First-principles data

Calculations on a two-dimensional structure of CNH6F (space group R3m) (N = 3 layers) with PBE+D3(BJ) (remark: doubtful) yield an ionisation energy of 7.80 eV. With GGA-PBE, we obtain for rutile VO2(100) (space group P42/mnm) (film 11.5 angstroms in thickness) a mean density of states in a window of roughly ±0.2 eV centred on E_F of 0.459 states/eV per atom, a spin polarization around the Fermi energy of 96.50 % and a maximum local spin moment of 1.301 Bohr magnetons.